First-principles data

Zn2Ni4Y2La(010) surface (C2/m), 4.1 Å thick film by vdW-DF3-opt1 (remark: doubtful: it includes the strain energy of another functional's geometry) => specific surface energy 1.48 J/m^2
Ga2Pt2ScCa (P-3m1), niobium at the scandium position, 1/6 substitution by DFT-PBEsol => D(E) averaged from about 0.4 eV below to about 0.4 eV above EF 0.592 states/eV per atom